First-principles data

- Bi₂O₂Se (space group I4/mmm): DFT (PBEsol) compression modulus 88 GPa
- OsFeSb3As (space group Pm), -3% uniaxial strain along [010]: DFT (PBE) stress along the uniaxial loading direction (positive for tension) -5.675 GPa
- HfMo₂N₃ (space group Cm): DFT (PBE) (remark: doubtful: it includes the strain energy of another functional's geometry) total energy minus that of the C2/m configuration in which 33% of pairs are unlike -33.23 meV atom⁻¹
- TiAs (space group P6₃/mmc), biaxially strained by -2% in the (0001) plane: DFT (PBE) relative change in the (0001) interplanar spacing 1.898 %